{"formula": "Ru2Te3Se", "sg": "Pm", "xc": "r2SCAN+rVV10", "states at Fermi level with spin-orbit coupling [per eV per atom]": 0.22}